Substitutional rhenium in cubic diamond (carbon) (charge 0, spin 1/2, about D2d symmetry, nucleus: C with 4 C at 1.53 to 1.55 Å, 4.39 Å from the atom with the most spin, mean of 4 alike) was studied in PBEsol on HSE06 geometries, where its A_iso(¹³C) equals 1.90 MHz, its axial component b of the carbon-13 hyperfine tensor (A∥ = a + 2b) equals 0.24 MHz and its integrated spin magnetization in the atom's Voronoi volume equals 0.001 electrons.